Ga4NAs3 (Amm2), Zn substituting for Ga (next to 2 N), 1 in 16 | DFT-LDA | density of states within about 0.4 eV of the Fermi energy 0.176 states/eV per atom